Calculated properties

Calculations on TaNbO5 (Pm) (+3% biaxial strain in the (001) plane) with PBE (remark: doubtful) yield a conduction-band effective mass of 0.44 m_e. With PBEsol, we obtain for Ba4Ti2PtO10 (Cmce) (+2% uniaxial strain along [010]) a longest O bond length in the first coordination shell of 2.037 Å and an average transverse strain of -0.624 %.